crystal  symmetry  case  method  remark  result
IrF5* + AlH3F* → IrHF5* + AlH2F* on Ir(111)  -  -  harmonic transition-state theory on r2SCAN+rVV10//rev-vdW-DF2  the same calculation in rev-vdW-DF2 missed its lab check on barriers; a bond is so stretched that an adsorbate may be little more than its pieces; the barrier may be far too high, as the path may not begin at the reactant's lowest pose; no saddle, and the path may rise further  log10 of the forward rate constant in site⁻¹ s⁻¹ at 200 °C and unit coverages -15.5; log10 of the forward rate constant in site⁻¹ s⁻¹ at 300 °C and unit coverages -10.6; log10 of the forward rate constant in site⁻¹ s⁻¹ at 400 °C and unit coverages -7.2; log10 of the reverse reaction rate per site in s⁻¹ at unit coverages and 300 °C -2.9
reaction Co(acac)3(g) + 15/2 H2(g) → Co(s) + 6 CO(g) + 9 CH4(g)  -  acac: acetylacetonate  rev-vdW-DF2  this method missed its lab check, putting depositions too far uphill  ΔE_elec of reaction 0.55 eV; reaction free energy at 200 °C with each gas at 1 bar -4.63 eV; reaction free energy at 300 °C with each gas at 1 bar -5.77 eV; reaction free energy at 400 °C with each gas at 1 bar -6.87 eV
HfZrO4  Cmmm  B on Zr's site  DD-RSH-CAM  a further charge may be stable; this method missed its lab check  most positive stable charge 3 e; minimum stable charge state -1 e
gaseous VOCl⁻  -  anion of: chlorooxovanadium  ωB97M-V//ωB97X-D3(BJ)  -  GS spin multiplicity 4
isolated neutral Ar–Bi atom pair  -  lowest electronic state found, spin-unrestricted  scalar-relativistic r2SCAN  -  excess of α over β electrons at an interatomic distance of 0.7 Å 3; excess of α over β electrons at an interatomic distance of 0.8 Å 3; excess of α over β electrons at an interatomic distance of 0.9 Å 1; excess of α over β electrons at an interatomic distance of 1 Å 1; excess of α over β electrons at an interatomic distance of 1.1 Å 1; excess of α over β electrons at an interatomic distance of 1.2 Å 1
4H-silicon carbide  -  As–F complex (As(Si)–F(i)), in its lowest form at each charge  DD-r2SCAN  the pair may not be bound; not checked against measurements  transition level ε(2+/0) measured from the VBM 0.59 eV; pressure derivative of the (+2/0) level position above the valence-band maximum -5 meV/GPa; pressure coefficient of E_C − ε(+2/0) 8 meV/GPa
diamond cubic Si  Fd-3m  interstitial vanadium (V, which isn't a vacancy), charge +1, spin 2, about D2d symmetry, nucleus: Si with 4 Si at 2.33 to 2.35 Å, 4.81 Å from the atom with the most spin, mean of 4 alike  HSE06  the ground state is unsure; the isotropic part lacks core polarization  smallest-magnitude principal value of the ²⁹Si hyperfine tensor -4.83 MHz; ²⁹Si hyperfine parameter A_2 (principal values ordered by magnitude) -4.90 MHz; ²⁹Si principal hyperfine coupling constant of largest magnitude -5.65 MHz
α-PbO2-structured TiO2 with 7 Sn replacing Ti for every 8 formula units  -  one quasi-random cell, stress-free, space group C2  r2SCAN+rVV10  not checked against measurements; the α-PbO2-type cell's phonons weren't tested  min(a, b, c) 4.703 Å; median cell edge length 5.182 Å; longest unit-cell edge 5.708 Å; formula unit volume V_fu 34.78 Å^3; greatest distance of any atom from its ideal site 0.12 Å
gas-phase reaction Al(N(CH3)2)I2 → AlHI2 + CH3NCH2  -  -  ωB97M(2)//PBE0-D3(BJ)  the same calculation in ωB97M-V missed its lab check on main-group barriers; the saddle lies below the separated products  ΔH‡ at 298 K for one step 168.5 kJ/mol
cubic gallium(III) phosphide  -  Ta substituting for Ga (Ta(Ga)), neutral, 2 unpaired electrons, 1e20 defects/cm³  PBEsol (partly with r2SCAN force constants) + T-matrix and Boltzmann transport  the same calculation in r2SCAN missed its lab check; leaves out scattering by the defect's spin or reorientation; from a small supercell, whose images affect the defect strongly  lattice contribution to thermal conductivity at 300 K including boundary scattering with L_b = 20 nm 5.99 W/mK; lattice contribution to thermal conductivity at 300 K including boundary scattering with L_b = 100 nm 11.8 W/mK; lattice contribution to thermal conductivity at 300 K including boundary scattering with L_b = 1000 nm 20.5 W/mK
IGZO (InGaZnO4)  P2/m, no. 10  Al–vacancy complex (Al(Zn)–V(O)), with its cations ordered, on the O site with 2 Ga + 2 Zn neighbours at a mean 2.03 Å, net spin 1 μB at charge +2 and 0 μB at charge +1, in a metastable form at charge +2  DD-r2SCAN + one-dimensional multiphonon theory with HSE06 coupling  one charge is never the lowest (negative U); the pair isn't bound at some charges; near or past the s-wave limit, so it only shows fast capture; such values missed their lab check badly, and real capture can be far faster  direct NMP electron capture cross section, 300 K, charge state +2 3.3e-13 cm²
the 180° domain wall on (100) in polar orthorhombic (Pca21) ZrO2  -  with the tetragonal pattern kept and the polar layers shifted by half a cell, strained across the polar axis by 0% along a and -3% along b  r2SCAN+rVV10  -  mean Zr bond length inside a domain 2.149 Å; average bond length of Zr at the domain wall 2.156 Å; mean Zr bond length at the transition state for domain-wall motion 2.158 Å
the aqueous cleavage of the Si-N bond of Si(OH)3-NH2 (a cluster model of silicon nitride) by water  -  6 further explicit waters, in pure water, associative path  ωB97M-V/C-PCM//B3LYP-D4  this method missed its lab check  G(product complex) − G(separated reactants) at 25 °C -33.9 kJ/mol
porous organosilicate glass (SiCOH) with two methyl groups to three Si (modelled as Si27C18O45H54)  -  reaction Si-O + H2 → Si-H + H-O of one molecule with one Si-O bond, at one 1.62 Å bond picked as typical, with the attacked Si bonded to 3 O and 1 C, and the leaving O to 2 Si at an angle of 139° to the bond  PBE0-D3(BJ) on r2SCAN+rVV10 geometries  barely checked against measurements; the glass is a bond-switching model; probably about 0.2 eV too low, to judge by coupled cluster on molecules  reaction barrier measured from the free molecule and the empty glass 2.71 eV; ΔE‡ relative to the molecule's lowest minimum beside the bond 2.82 eV
TaCl5/a-HfO2 with 6.7 surface OH groups per nm²  -  coverage 0.84 per nm², intact  rev-vdW-DF2//r2SCAN+rVV10  not checked against measurements; one small patch, and a learned potential made the glass; a bond of the surface opens  electronic adsorption energy ΔE_ads, exothermic negative -2.16 eV
bare NiSi(010), in the setting Pnma, whose b is the shortest axis  -  surface Ni atom (bonded to H and 4 Si, and to Al of the adsorbate; 0.1 Å above the adsorbate-free surface's top heavy atom) beside reacted AlHMe2 (split into CH4Al (on Ni and Si) and CH3 (on Si)), coverage 0.89 per nm²  PBEsol ΔSCF on r2SCAN+rVV10 geometries  its lab check passed, but had no case like this; the thin slab distorts; the surface is metastable, as it has a lower form; its calibration, in a metal, may not carry over; other products may be lower  nickel 2p3/2 electron binding energy below the Fermi level after calibration against a single experimental peak 853.41 eV
CsCl-type osmium monosilicide  -  (110) top surface, current along [001], single crystal with fully diffuse surfaces  r2SCAN + a Boltzmann size-effect model  not checked against measurements; its bulk resistivity comes from a calculation that missed its lab check  line resistivity at 295 K (5 nm CD, aspect ratio 1) 24.5 uOhm cm; line resistivity at 295 K (10 nm CD, aspect ratio 1) 14.6 uOhm cm; line resistivity at 295 K (20 nm CD, aspect ratio 1) 9.57 uOhm cm
Ag/1H-WS2 monolayer with one upper-face S monovacancy (one Ag atom, no substrate)  -  where it lands from above  r2SCAN+rVV10  this method missed its lab check  out-of-plane position relative to the sheet centre plane 2.12 Å
initially bare Ge(100), with buckled dimers (p(2×2)), after adsorbing 12.5 H per nm²  -  removal of one surface atom as GeH2(g), 1.28 nm² cell  RPBE//r2SCAN+rVV10  not checked against measurements; a rebuilt layer, which a real surface needn't reach; an upper bound  lowest removal energy found among the sites, with any ligands supplied by the surface 1.66 eV
Co substituting for Si at the coincidence interface of B20 CoSi(001) with Ti(0001)  -  substituting for Si 1.7 Å from the interface plane, one antisite atom per 1.15 nm², matched at 6:15 surface cells, rotated by 0°, Ti strained by 3.4% and -0.5%  r2SCAN  not checked against measurements; an idealized interface, with no sites tried inside the Ti; the partner has distorted; a lower structure may exist; the host has moments that may be an artifact; the interface was relaxed in a higher electronic state  segregation energy relative to a substitutional site in bulk CoSi (negative = favorable segregation) -0.73 eV
[Co(HO2)2(H2O)3] in aqueous solution  -  trigonal bipyramidal, quartet, ligand bound by 2 O, protonated at O ×2; ligand, in any protonation state: peroxide  ωB97M-V/SMD//B3LYP-D4 with no outer waters  -  Co charge in Knizia's intrinsic atomic orbital scheme 1.36 e; mean IAO partial charge per coordinated HO2 -0.75 e; IAO group charge averaged over the water ligands 0.05 e; partial charge on the most positive H atom from intrinsic atomic orbital analysis 0.439 e; spin density condensed to the cobalt atom 2.71
beta-silicon nitride  -  Si-on-N antisite defect (Si(N)), charge +2, spin 1/2, on the N site with 3 Si at a mean 1.73 Å, about C1 symmetry, nucleus: Si with 1 N at 1.88 Å and 3 Si at 2.21 to 2.33 Å, part of the defect and with the most spin  r2SCAN on HSE06 geometries  -  net unpaired spin inside the atomic Voronoi polyhedron 0.317 electrons
AlCl3 adsorbed on bare RuO2(110)  -  coverage 0.85 per nm², intact  r2SCAN+rVV10  this method missed its lab check; the slab's magnetism is unchecked; the slab's magnetism is probably much exaggerated; counts from the monomer, though the vapour can be largely dimers  electronic adsorption energy ΔE_ads, exothermic negative -3.20 eV
decomposition of surface-bound CO to atomic C and O on the silicon-terminated (111) facet of NiSi2  -  -  harmonic transition-state theory on r2SCAN+rVV10//rev-vdW-DF2  the same calculation in rev-vdW-DF2 missed its lab check on barriers  log10(k_1/s⁻¹), forward step, T = 200 °C -6.4; log10(k_1/s⁻¹), forward step, T = 300 °C -3.2; log10(k_1/s⁻¹), forward step, T = 400 °C -1.0; log10 of the reverse reaction rate per site in s⁻¹ at unit coverages and 300 °C 5.4; log10 γ at 300 °C, γ = reaction probability per gas-surface collision -16.3